baddeleyite-type hafnium oxide, complex of H at an interstitial site and H at an interstitial site, charge +1, spin 1/2, about C1 symmetry, nucleus: Hf with 7 O at 2.05 to 2.24 Å, 3.33 Å from the atom with the most spin by r2SCAN on HSE06 geometries (remark: hardly checked against measurements for such a metal; this charge is never the stable one; the orbital term is left out, and may be large; the isotropic part lacks core polarization) => Hf-177 isotropic HFCC 11.6 MHz, ¹⁷⁷Hf dipolar HFC A_dip (A∥ = A_iso + 2A_dip) -0.82 MHz